DFT results

Pd4GeSi3 (space group Pm)
functional: r2SCAN
palladium 4d density of states at the Fermi energy per eV per palladium atom: 0.16
germanium 4s density of states at the Fermi energy per eV per germanium atom: 0.072
germanium 4p density of states at the Fermi energy per eV per germanium atom: 0.25
silicon 3p density of states at the Fermi energy per eV per silicon atom: 0.24

CaLaZn3 (space group Cmcm)
functional: r2SCAN
plasma energy: 3.02 eV
√⟨v_F²⟩: 3.15 ×10⁵ m/s
ρ_0λ product: 18.8 ×10⁻¹⁶ Ω m²
minimum plasma energy ħω_p: 2.12 eV
maximum plasma energy ħω_p: 3.88 eV
product of resistivity and electron mean free path along the most favourable axis: 11.6 ×10⁻¹⁶ Ω m²

Mg9GaSn2 (space group P4/mmm)
functional: r2SCAN
DOS at the Fermi level (SOC included): 0.32 per eV per atom

ilmenite-type zinc metatitanate (space group R-3)
functional: r2SCAN
compression modulus: 194 GPa

NdOs2 (space group P6_3/mmc)
functional: r2SCAN
Nd 5d orbital occupancy per atom: 2.3
E_F-referenced center of mass of the occupied Nd 5d partial DOS: -2.69 eV
Os 5d orbital occupancy per atom: 6.9
E_F-referenced center of mass of the occupied Os 5d partial DOS: -2.77 eV

SrMg6Ga2 (space group P4/mmm)
functional: r2SCAN
⟨V_Bader⟩(Sr): 20.9 Å^3
⟨V_Bader⟩(Mg): 17.6 Å^3
⟨V_Bader⟩(Ga): 42.3 Å^3

C16H14O2 (space group P2_1)
functional: r²SCAN+rVV10
compression modulus: 12 GPa

NiAg2Zn5 (space group I4/mmm)
functional: r2SCAN
spectral width of the indefinite-permittivity range: 0.00 eV
mean interband ε″ (800–2500 nm): 24

BaCu3InS4 (space group Ama2)
functional: r2SCAN
magnitude of the In quadrupole coupling constant: 125 MHz
highest ν_NQR(In): 20.6 MHz

Zr2TiInO (space group P4/mmm)
functional: r2SCAN
principal EFG component V_zz at the Zr site: -1.30 ×10²¹ V/m²
electric field gradient asymmetry η at the zirconium nucleus: 0.01
magnitude of the Zr quadrupole coupling constant: 5.55 MHz
highest ν_NQR(Zr): 1.67 MHz
principal EFG component V_zz at the Ti site: -4.15 ×10²¹ V/m²
electric field gradient asymmetry η at the titanium nucleus: 0.00

Ba2Cu2CmNbO8 (space group P4/mmm)
functional: r2SCAN
hole effective mass in the ab plane: 2.6 m_e

K2Pd(SeO4)2 (space group P-1)
functional: r²SCAN shifted to the HSE06 gap
principal index of refraction at λ = 589 nm with vibration direction 24° from c: 1.59
n(589 nm) at 24° from the b axis: 1.72
n (λ = 589 nm, E at 31° to a): 1.73

NaY2US6 (space group R3)
functional: r²SCAN+rVV10
average electron effective mass: 7.60 m_e

Mn2C (space group Pnnm)
functional: r2SCAN
plasma energy: 4.32 eV
√⟨v_F²⟩: 4.10 ×10⁵ m/s
ρ_0λ product: 11.3 ×10⁻¹⁶ Ω m²
minimum plasma energy ħω_p: 4.02 eV
maximum plasma energy ħω_p: 4.55 eV
product of resistivity and electron mean free path along the most favourable axis: 10.9 ×10⁻¹⁶ Ω m²

Mg2IrSi2 (space group P4/mbm)
functional: r2SCAN
plasma energy: 3.99 eV
√⟨v_F²⟩: 8.50 ×10⁵ m/s
ρ_0λ product: 26.6 ×10⁻¹⁶ Ω m²
minimum plasma energy ħω_p: 3.48 eV
maximum plasma energy ħω_p: 4.84 eV
product of resistivity and electron mean free path along the most favourable axis: 18.3 ×10⁻¹⁶ Ω m²

Cu2F5 (space group P-1)
functional: r2SCAN
effective mass m_n* for electrons 24° away from [101]: 1.8 m_e
effective mass m_n* for electrons 19° away from [1−1−1]: 4.4 m_e
electron effective mass at 19° from the b axis: 6.3 m_e